According to r²SCAN, Zn4Au8Sc (I4/mmm) has a volume-normalised absorption cross-section of a small spherical particle in water over 400–700 nm of 19 μm²/μm³ and a volume-normalised absorption cross-section of a small spherical particle in water over 700–1350 nm of 2.9 μm²/μm³.
According to r²SCAN, Pt6RhMo (C2/m) has a volume-normalised absorption cross-section of a small spherical particle in water over 400–700 nm of 8.2 μm²/μm³ and a volume-normalised absorption cross-section of a small spherical particle in water over 700–1350 nm of 1.8 μm²/μm³.
According to r2SCAN+rVV10, La8Sb3PTe4 (R-3m) has a volume-normalised absorption cross-section of a small spherical particle in water over 400–700 nm of 9.5 μm²/μm³ and a volume-normalised absorption cross-section of a small spherical particle in water over 700–1350 nm of 15 μm²/μm³.
According to r²SCAN, IrNi3Y3 (Cmcm) has a volume-normalised absorption cross-section of a small spherical particle in water over 400–700 nm of 15 μm²/μm³ and a volume-normalised absorption cross-section of a small spherical particle in water over 700–1350 nm of 4.3 μm²/μm³.